Formula	Symmetry	Case	experiment	Theory	Remark	Result
zinc-blende GaAs	F-43m	As on Ga's site next to a vacancy of Ga	-	hybrid DFT (HSE06)	As_Ga–v_Ga(+1) can rearrange into a lower defect; As_Ga–v_Ga can rearrange into a lower defect; another spin is within 0.1 eV	M_tot (q = +1) 2 Bohr magnetons
ordered ZnTe0.5Se0.5	P-4m2	Se on the Zn site (SeZn)	-	r2SCAN+rVV10 with HSE06 band edges	further charges may be stable	0–0 transition energy for hole capture starting from charge state -2 1.30 eV; E_rel (h⁺ capture at q = -2) 0.33 eV; mean energy of the phonons coupled to hole capture by a centre of charge -2 12 meV; lower-bound estimate of the Huang–Rhys parameter S for hole trapping in charge state -2 26.5; classical barrier ΔEb for non-radiative hole capture in the -2 charge state 0.73 eV; peak photon energy emitted if hole capture by the -2 charge state is radiative 0.97 eV
DyTb2Cs3S6	C2/m	-	-	r2SCAN+rVV10	-	formation energy per atom -2.18 eV per atom
BaGe2O5	Cmce	Er on the Ba site (ErBa), in the growth that favours it most	-	r2SCAN with HSE06 band edges	further charges may be stable	formation energy (EF = Eg/2) 0.68 eV
EuSi2O2N2	P1	-	-	DFT (r2SCAN)	-	distance to the convex hull 0.0 meV/atom; cohesion energy 6.11 eV per atom; mass per unit volume 4.94 g cm⁻³
BiAg2SbSe4	Imma	Bi vacancy (VBi), in the growth that favours it most	-	r2SCAN with HSE06 band edges	-	formation energy (EF = Eg/2) -0.52 eV
Sc2YN3	P-3m1	C on the N site (CN), site 1b at 0 0 0.5	-	r2SCAN with HSE06 band edges	-	(-1/0) acceptor level above the valence band 0.47 eV; (-1/0) acceptor level below the conduction band 0.45 eV
beta-ZnP2	P21/c	(001) surface, ending in ZnP over ZnP and P	-	DFT (r2SCAN)	-	surface energy γ 0.80 J/m²
Mg2Ag2SeO6(001)	C2/m	half a plane of Ag termination above 3 O, from the bulk band edges	-	DFT (r2SCAN)	-	electron affinity 2.07 eV
zinc-blende InP	-	migration of the As interstitial, q = +1	-	hybrid DFT (HSE06)	The lowest form's or the saddle's largest moves, in the smaller cell and then in HSE06, add up to over 0.8 Å, so HSE06's value is less sure	migration barrier for 3D percolation 0.71 eV
black dioptase (CuSiO3)	R-3	neutral O vacancy, site 18f at 0.02 0.72 0.43, O-rich	-	DFT (r2SCAN)	-	unrelaxed defect formation energy 5.07 eV; total moment difference (final − initial) 0.0 Bohr magnetons
AgAlO2	P63/mmc	Ti on Al's site	-	hybrid DFT (HSE06)	further charges may be stable	(0/+1) donor level above the valence band 2.35 eV; (0/+1) donor level below the conduction band 0.49 eV
Fe3F8·2H2O	P-1	(111) surface, ending in 2 H over O, half a plane of F and F, from the bulk band edges	-	hybrid DFT (HSE06)	-	electron affinity 4.50 eV
zinc-blende MgS	-	N on the S site (NS)	-	r2SCAN with HSE06 band edges	further charges may be stable	zero-phonon line for electron capture in charge state 0 3.11 eV; E_rel (e⁻ capture at q = 0) 0.91 eV; mean phonon energy Eph for capture of an electron by the 0 charge state 42 meV; Huang–Rhys factor S (lower bound, electron capture, q = 0) 21.3; classical nonradiative multiphonon (NMP) barrier for electron capture in charge state 0 1.34 eV; PL peak position for radiative electron capture by the 0 charge state 2.21 eV
ordered Mg0.5Hg0.5O	R-3m	Hg vacancy (VHg)	-	r2SCAN with HSE06 band edges	-	(-2/-1) double acceptor level above the valence band 2.55 eV; (-2/-1) double acceptor level below the conduction band 0.66 eV
DyLiP4O12(001)	C2/c	O termination above 2 O, from the bulk band edges	-	hybrid DFT (HSE06)	4f levels left out	ionisation energy 9.11 eV
alpha-Mg3Sb2	-	Cu on the Mg site (CuMg), site 2d at 1/3 2/3 0.37	-	r2SCAN+rVV10 with HSE06 band edges	-	(-1/0) acceptor level above the valence band 0.01 eV; (-1/0) acceptor level below the conduction band 0.62 eV
Ni3Fe(10-10)	P63/mmc	FeNi termination above 2 Ni	-	DFT (r2SCAN)	-	local magnetic moment of the topmost Fe atoms 3.24 Bohr magnetons; local magnetic moment of the topmost Ni atoms 0.88 Bohr magnetons
MoMgSr2O6	I4/m	Al on the Mg site (AlMg), in the growth that favours it most	-	r2SCAN with HSE06 band edges	further charges may be stable	defect formation energy at the valence band maximum (q = +1) -3.19 eV
In6S7	P21/m	Se on the S site (SeS), site 2e at 0.24 0.25 0.23, in the growth that favours it most	-	r2SCAN with HSE06 band edges	further charges may be stable	defect formation energy at the valence band maximum (q = 0) 0.05 eV
Ga2InAs3	Cc	small electron polaron	-	r2SCAN+rVV10	no self-trapped carrier was found	stabilisation energy of the self-trapped state 0.00 eV
3C-SiC	F-43m	Si vacancy (VSi)	-	hybrid DFT (HSE06)	v_Si(+1) can rearrange into a lower defect; v_Si can rearrange into a lower defect; shallow levels aren't counted	maximum stable charge 1 e
CoFeCa2B2	P-4m2	-	-	r2SCAN+rVV10	-	exfoliation energy (E_exf) 76.1 meV Å⁻²; energy cost per atom of exfoliating a layer 165 meV/atom; single-layer electronic density of states at the Fermi energy 0.37 per eV per atom; work function of the layer 3.21 eV; net magnetic moment of the monolayer 1.57 μB per formula unit
alpha-GaN(21-30)	-	GaN termination above GaN, from the bulk band edges	GaN (P63mc): ionisation energy = 7.5 eV (p-type; sum of electron affinity and band gap)	hybrid DFT (HSE06)	-	ionisation energy 6.45 eV
ZnY2O4(001)	C2/m	O termination above Y, from the bulk band edges	-	hybrid DFT (HSE06)	-	electron affinity 2.36 eV
TaV2O6	Amm2	-	-	r2SCAN+U	-	formation energy per atom -2.79 eV per atom
BN	F-43m	As migration by the interstitial mechanism, zinc-blende, charge -1	-	hybrid DFT (HSE06)	-	migration barrier for 3D percolation 6.89 eV
In4CdAs4Se(01-120)	R3m	In4CdAs4Se termination above In4CdAs4Se, from the bulk band edges	-	hybrid DFT (HSE06)	-	electron affinity 4.75 eV
Tb5Sb3(10-11)	P63/mcm	2 Tb termination above Sb and, on the other side, Sb termination above Tb	-	r2SCAN+rVV10	-	average surface energy 1.27 J/m²; tensile surface stress averaged over both faces and all in-plane directions 1.2 N/m
CaH2P2O7	C2/c	neutral H vacancy (VH), H-rich	-	DFT (r2SCAN)	-	energy of formation 3.10 eV
InMnF3(010)	P-1	2 F termination above Mn	-	r2SCAN+U+rVV10	-	directionally averaged tensile surface stress 1.0 N/m
GeSe2	Fdd2	vanadium on the Ge site, site 16b at 0.12 0.14 -0.02	-	r2SCAN+rVV10 with HSE06 band edges	-	luminescence band width at 300 K for capture of a hole by the defect with charge -1 0.31 eV